Computed values

the aqueous-phase hydrolysis of the In-P linkage by H₃O⁺ in the In(OH)₂(H₂O)-PH₂ cluster representing InP (3 extra explicit H2O, [etchant] = 1 M, hydrolysis pathway) was studied in ωB97M-V/SMD//B3LYP-D4 (remark: this method missed its lab check; includes the metal's uptake of water; the metal may hold too few waters), where its Gibbs energy of the reactant complex relative to the separated reactants (25 °C) equals -38.7 kJ/mol, its Gibbs energy of the first transition state relative to the separated reactants (H transfer, 25 °C) equals 63.1 kJ/mol, its Gibbs energy of the intermediate relative to the separated reactants (with the bond whole and no new group other than water on the metal, 25 °C) equals 2.8 kJ/mol, its Gibbs energy of the second transition state relative to the separated reactants (In-P breaks, 25 °C) equals 6.0 kJ/mol and its Gibbs energy of the product complex relative to the separated reactants (25 °C) equals 2.1 kJ/mol.